We ran DFT-r2SCAN on MnCo3Ge2 (P-3m1, no. 164) and found that its ΔEf is -0.16 eV per atom.